Simulation summary

1. CaCoRhO4 in Pnma: DFT (r2SCAN) net moment 0.00 μB/atom
2. beta-MoB2 in R-3m: DFT (r2SCAN) density 7.14 g/cm³, energy above competing phases -51 meV/atom, cohesive energy 6.45 eV/atom, states at Fermi level 0.30 per eV per atom; vs expt.: density = 7.12 g/cm³ (rhomb); MoB2 (hexagonal, P6/mmm): cohesive energy = 6.55 eV per atom (atomization energy from thermochemical data at 298 K)
3. (210)-oriented tetragonal Mo5Si3 surface in I4/mcm: DFT (r2SCAN) work function 4.51 eV
4. BiCaNaRb2Se in P4/nmm: r2SCAN+rVV10 shear modulus 10 GPa, Young's modulus 25 GPa